First-principles data

Formula	Symmetry	System	Theory	Remark	Result	experiment
ordered Rb2Zr0.5Ti0.5P2	I222	-	HSE06	-	density 3.007 g/cm³; mean distance to the nearest neighbour 2.827 Å; lattice constant a 6.597 Å; lattice constant b 7.472 Å; lattice constant c 13.55 Å; mean distance from the P site to its 2 nearest neighbours 2.458 Å	-
GST-427	R-3m	-	rev-vdW-DF2	-	formation energy -0.11 eV/atom	formation enthalpy = -0.10755 eV/atom (layered tetradymite-like, 298 K, silver-saturated, extrapolated from 455-505 K, EMF of galvanic cells)
rock-salt CaO	Fm-3m	-	PBEsol	-	theoretical smallest direct gap 3.922 eV	smallest direct gap = 6.88 eV (NaCl type, single crystal, 2 K, direct gap at X point)
Sc2CuAgO4	C2/m	at 4.5 GPa	r2SCAN	-	hole mass (harmonic mean over directions) 1.286 m_e	-
GaPtCr	P3m1	-	r2SCAN	doubtful: the cell is unstable against strain in DFT	bulk modulus 150 GPa	-
NaBiTi2O6	C2/c	-	HISS	-	elastic Debye temperature 290.9 K	-
ordered Si0.125Ge0.875	P-4m2	-3% [001] uniaxial strain	PBEsol	-	volume 22.3 Å³/atom	-
WHfO4	I41md	-	mBEEF	-	theoretical band gap 0.00 eV	-